Computed values

Compound & System & Method & Remark & log₁₀ of the Arrhenius prefactor for the surface reaction starting from the adsorbed state, in s⁻¹, at 250 °C \\
\hline
amorphous HfO2 with 6.7 OH/nm² & reaction [C5H9O2]* + HfCl4 → Cl* + [C5H9O2]HfCl3* at a full inhibitor layer of pivalic acid (bound by tBuCOOH + OH* → C5H9O2* + H2O; 3.3 per nm²), supercell area 1.19 nm², p_gas = 10 Pa & transition-state theory on r²SCAN+rVV10 & not checked against measurements; from a constrained structure, not a true saddle; one patch of a glass that a learned potential made; the top is only an upper limit; the top may be a constrained point on the way into the layer; with estimated vibrations & 11.8 \\